First-principles data

1. CdP2O6 in C2/c: r²SCAN vibrational contribution to the free energy at 50 K 93 meV atom⁻¹, vibrational contribution to the free energy at 100 K 91 meV atom⁻¹, vibrational contribution to the free energy at 200 K 82 meV atom⁻¹, vibrational contribution to the free energy at 298 K 66 meV atom⁻¹, vibrational contribution to the free energy at 600 K -13 meV atom⁻¹, vibrational contribution to the free energy at 1000 K -169 meV atom⁻¹